Calculations on the (100) surface plane of AgCuIn₂Se₄ [I4̄2m, #121] (film thickness 14.8 Å) with PBEsol yield an E_surf of 0.80 J m⁻². With vdW-DF-cx, we obtain for the (010) surface plane of Rh₅Sn [C2/m, #12] (film thickness 7.8 Å) a work function φ of 5.11 eV.